In2 N4 Sn1 Zn1 (I-42m, no. 121), (110)-oriented surface by r2SCAN meta-GGA => semilocal ionisation energy 5.50 eV, semilocal electron affinity 5.39 eV